According to PET-OMat-S (machine-learned potential), wurtzite BP (P63mc) has a ΔE relative to the ZB phase of 13.23 meV per atom.

According to PET-MAD-S 1.6 (machine-learned potential), GaP (I4̄m2) has a ΔE relative to the ZB phase of 586.1 meV per atom.

At the PBEsol+D3(BJ) level, 2H-SiC (P6₃mc) (hexagonal wurtzite as starting point) shows a ΔE relative to the ZB phase of 2.22 meV per atom.

According to r²SCAN, InP (R3̄m) has a ΔE relative to the ZB phase of 127.9 meV per atom.